DFT results

| crystal | system | method | remark | quadrupole coupling C_Q of ⁷¹Ga [MHz] |
|---|---|---|---|---|
| amorphous ternary oxide containing indium and gallium in a mole ratio of 1 to 5 | Ga atom (bonded to 4 O; 1.93 Å from the defect) at an O vacancy (charge 0; the missing O was bonded to 3 Ga; nearest metals Ga at 1.5 Å, Ga at 1.7 Å, Ga at 1.9 Å, Ga at 3.6 Å and Ga at 3.6 Å) | LAK on r2SCAN geometries | such values missed their lab check; a learned potential made the glass | -24.0 |
| a-Ga2O3 | Ga atom (bonded to 5 O; 3.07 Å from the defect) at interstitial H (charge +1; as a hydroxyl; nearest metals Ga at 2.5 Å, Ga at 2.5 Å, Ga at 2.7 Å, Ga at 2.9 Å and Ga at 3.1 Å) | LAK on r2SCAN geometries | such values missed their lab check; a learned potential made the glass | 21.1 |
| amorphous ternary oxide containing gallium and zinc in a mole ratio of 5 to 1 | Ga atom (bonded to 4 O; to 5 O without the defect; 1.98 Å from the defect) at an O vacancy (charge +2; the missing O was bonded to 4 Ga; nearest metals Ga at 2.0 Å, Ga at 2.1 Å, Ga at 2.3 Å, Ga at 2.4 Å and Ga at 3.6 Å) | LAK on r2SCAN geometries | such values missed their lab check; a learned potential made the glass | -17.7 |